DFT results

Within HSE, ordered CdGeAs0.5P1.5 (space group C2, monoclinic) (+1% strain applied along the [100] axis) is found to have a V/N of 23.3 Å³/atom.
Within r²SCAN, LaTaSi (space group P4/nmm, tetragonal) is found to have a phonon contribution to the basal-plane electrical resistivity at room temperature of 34.65 μΩ cm, a phonon-limited resistivity along the c axis at room temperature of 79.16 μΩ cm, a total EPC strength λ of 0.370 and a mean free path of electrons at room temperature of 5.939 nm.
Within HSE, TaRuAs (space group F-43m, cubic) is found to have a computed band gap of 1.33 eV.
Within r²SCAN, A15 niobium-germanium (space group Pm-3n, cubic) (+1.5% strain applied along the [110] axis) is found to have an electronic DOS in a window of about ±0.2 eV centered on the Fermi energy of 1.276 states/eV per atom, an E_strain of 0.581 meV/atom and an axial stress under uniaxial loading (tensile positive) of 1.999 GPa.
Within DFT-LDA, ZnZrRh (space group P4/nmm, tetragonal) is found to have an electronic DOS in a window of about ±0.4 eV centered on the Fermi energy of 0.629 states/eV per atom.
Ca3LaFe4C4 (space group I4mm, tetragonal) ((100) biaxial strain, ε∥ = -1.5%, ε⊥ = 0) was studied in r2SCAN+SOC, where its electronic DOS in a window of about ±0.4 eV centered on the Fermi energy equals 0.734 states/eV per atom, its E_strain equals 4.356 meV/atom and its mean in-plane stress (negative in compression) equals -2.889 GPa.
Sr2ZnBi2 (space group Cmc21, orthorhombic) was studied in rev-vdW-DF2 (remark: doubtful: the gap is so narrow that the bands may be crossed or inverted), where its computed band gap equals 0.02 eV.
Within WC, Rb2SiCl6 (space group Fm-3m, cubic) is found to have a heat of formation of -1.76 eV atom⁻¹.
Within DFT-LDA, Ti5ZnAl4 (space group P4/mmm, tetragonal) is found to have a heat of formation of -0.39 eV atom⁻¹.
Zr2AuCu (space group P4/mmm, tetragonal) was studied in PET-OMat-S (machine-learned potential) (remark: doubtful: it relaxed to a cell whose proportions differ from the given one's by over 8%), where its bulk elastic modulus equals 119 GPa.
Within B3PW91, In2Si2S3O3 (space group P1, triclinic) (+2% [001] uniaxial strain, lateral dimensions fixed) is found to have a computed direct band gap of 3.260 eV.
Within HSE, LaYGaSi (space group F-43m, cubic) is found to have a computed band gap of 0.00 eV.
Within r²SCAN, Sr2AuO2Br (space group R-3m, rhombohedral) (remark: doubtful) is found to have a directionally averaged hole effective mass (harmonic mean) of 6.383 mₑ.
CaHgI2 (space group R-3m, rhombohedral) was studied in r²SCAN, where its a-axis lattice constant equals 4.473 Å, its c lattice constant equals 30.05 Å, its volumetric mass density equals 4.730 g/cm³ and its ⟨dNN⟩ equals 3.387 Å.
Al2WO6 (space group P-31m, trigonal) was studied in AM05, where its directionally averaged hole effective mass (harmonic mean) equals 0.810 mₑ.
Within r²SCAN, CaZnCu (space group P4/nmm, tetragonal) is found to have a ρ0λ along c of 24.98 10⁻¹⁶ Ω m².